| compound | system | method | remark | highest zone-center phonon frequency [cm⁻¹] |
|---|---|---|---|---|
| AsBrZr | ultrathin sheet | PET-MAD-S 1.6 (machine-learned potential) | without LO-TO splitting | 260 |